Computed values

PBE0-D3(BJ) predicts that the gas-phase reaction TaCl5(PH3) → TaCl5 + PH3 has a R(Ta-P_LG) in the reactant, LG = leaving group of 2.703 angstrom, a total Wiberg-Mayer bond order to the dissociating ligand of 0.45, an inverse compliance constant of the breaking bond of 81 N/m, a net Bader charge on the leaving group in the reactant of 0.16 e and a vertical bond dissociation energy, electronic energy only of 112 kJ/mol.